{"formula": "monoclinic Pb(XeF2)3(PF6)2", "sg": "C2/m", "xc": "r2SCAN+rVV10", "in-plane conduction-band effective mass [m_0]": 1.2, "electron DOS mass mde [m_0]": 2.3, "electron effective density of states (Nc) at 300 K [cm⁻³]": 8.9e+19, "energy of the next conduction band above the lowest one [eV]": 0.02, "hole effective mass [m_0]": 3.1, "hole mass mh along the layers [m_0]": 2.5}
{"formula": "rhombohedral AgIn3Sn2S8", "sg": "R3m", "xc": "DFT-r2SCAN", "product of resistivity and electron mean free path along the least favourable axis [×10⁻¹⁶ Ω m²]": 860}
{"formula": "hexagonal Nb2Fe3Ir", "sg": "P63/mmc", "xc": "DFT-r2SCAN", "⟨q_Bader⟩(Nb) [e]": 1.02, "⟨q_Bader⟩(Fe) [e]": -0.10, "⟨q_Bader⟩(Ir) [e]": -1.73}
{"formula": "vaterite-type erbium orthoborate", "sg": "C2/c", "xc": "DFT-r2SCAN", "mean Er Bader volume [Å3]": 12.3, "mean B Bader volume [Å3]": 1.2, "mean O Bader volume [Å3]": 13.2}
{"formula": "monoclinic Na3Bi2ScO6", "sg": "C2/m", "xc": "DFT-r2SCAN", "dNN(Sc–O) [Å]": 2.16, "dNN(Bi–O) [Å]": 2.38, "dNN(Na–O) [Å]": 2.41}
{"formula": "orthorhombic Sr2PbTe3", "sg": "Immm", "xc": "r2SCAN+rVV10", "dNN(Pb–Te) [Å]": 3.29, "dNN(Sr–Te) [Å]": 3.30}
{"formula": "Co3FeN4", "sg": "I-42m", "xc": "r2SCAN+SOC", "m_orb(Fe) for M ∥ c [Bohr magnetons]": 0.000, "μ_orb of Fe (spins ∥ a) [Bohr magnetons]": 0.007}
{"formula": "RaAgAmSe3", "sg": "Cmcm", "xc": "r2SCAN+rVV10", "DOS at the Fermi level [per eV per atom]": 0.53}
{"formula": "tetragonal K2RhBr2Cl4", "sg": "I4/mmm", "xc": "r2SCAN+rVV10", "product of resistivity and electron mean free path along the least favourable axis [×10⁻¹⁶ Ω m²]": 60.9, "spin polarisation of the current [%]": -100}
{"formula": "tetragonal BaSrBr2F2", "sg": "P4mm", "xc": "DFT-r2SCAN", "electron effective mass [m_0]": 0.56}
{"formula": "CaMg6Zr", "sg": "P4/mmm", "xc": "DFT-r2SCAN", "⟨q_Bader⟩(Ca) [e]": 1.17, "⟨q_Bader⟩(Mg) [e]": 0.43, "⟨q_Bader⟩(Zr) [e]": -3.77}
{"formula": "PuRhHg", "sg": "Cmcm", "xc": "DFT-r2SCAN", "CIE 1976 lightness": 79, "CIELAB red-green coordinate a*": -2, "CIELAB b*": 5, "CIELAB chroma": 6}
{"formula": "hexagonal PrAgSn", "sg": "P63mc", "xc": "DFT-r2SCAN", "dNN(Ag–Sn) [Å]": 2.84, "dNN(Pr–Ag) [Å]": 3.17}
{"formula": "monoclinic Ba2YNpS6", "sg": "P21/c", "xc": "r2SCAN+rVV10", "electron DOS mass mde [m_0]": 4.7, "electron effective density of states (Nc) at 300 K [cm⁻³]": 2.6e+20, "ΔE to next CB (same spin) [eV]": 0.00, "hole effective mass [m_0]": 10, "mdh* [m_0]": 6.2, "effective valence band density of states (300 K) [cm⁻³]": 3.9e+20}
{"formula": "tetragonal Ti2RhAu", "sg": "P4/mmm", "xc": "DFT-r2SCAN", "bulk elastic modulus [GPa]": 172}
{"formula": "HfZrPdZn", "sg": "P4mm", "xc": "DFT-r2SCAN", "product of resistivity and electron mean free path along the least favourable axis [×10⁻¹⁶ Ω m²]": 19.1}
{"formula": "cubic NbMoMn4", "sg": "F-43m", "xc": "DFT-r2SCAN", "CIE 1976 lightness": 80, "CIELAB red-green coordinate a*": 0.00, "CIELAB b*": 1, "CIELAB chroma": 1}
{"formula": "CsYIn2Cl6", "sg": "R3", "xc": "r2SCAN+rVV10", "electron effective mass [m_0]": 0.97}
{"formula": "tetragonal CeTcAsN", "sg": "P4/nmm", "xc": "DFT-r2SCAN", "⟨q_Bader⟩(Ce) [e]": 1.97, "⟨q_Bader⟩(Tc) [e]": 0.17, "⟨q_Bader⟩(As) [e]": -0.70, "⟨q_Bader⟩(N) [e]": -1.43}
{"formula": "TiMnCo", "sg": "Imma", "xc": "DFT-r2SCAN", "imaginary dielectric function ε2 (interband only) at 0.5 eV": 61, "imaginary dielectric function ε2 (interband only) at 0.75 eV": 55, "imaginary dielectric function ε2 (interband only) at 1 eV": 36, "imaginary dielectric function ε2 (interband only) at 1.25 eV": 30, "imaginary dielectric function ε2 (interband only) at 1.5 eV": 31, "imaginary dielectric function ε2 (interband only) at 2 eV": 29}
{"formula": "BaSc2Ni9", "sg": "R-3m", "xc": "DFT-r2SCAN", "⟨q_Bader⟩(Ba) [e]": 1.00, "⟨q_Bader⟩(Sc) [e]": 1.55, "⟨q_Bader⟩(Ni) [e]": -0.46}
{"formula": "hexagonal Ca2Ag3Al", "sg": "P63/mmc", "xc": "DFT-r2SCAN", "CIE 1976 lightness": 87, "CIELAB red-green coordinate a*": -1, "CIELAB b*": 5, "CIELAB chroma": 5}
{"formula": "YAm4O9", "sg": "Imm2", "xc": "DFT-r2SCAN", "Y 4d PDOS at EF (states/eV/Y atom)": 0.052, "Am 6d PDOS at EF (states/eV/Am atom)": 0.028, "Am 5f PDOS at EF (states/eV/Am atom)": 1.46, "O 2p PDOS at EF (states/eV/O atom)": 0.21}
{"formula": "orthorhombic Ca3Ir2Zn3", "sg": "Cmcm", "xc": "DFT-r2SCAN", "Ir 5d orbital occupancy per atom": 8.8, "band center ε_5d − EF of occupied Ir states [eV]": -2.08, "Zn 3d orbital occupancy per atom": 10, "band center ε_3d − EF of occupied Zn states [eV]": -7.21}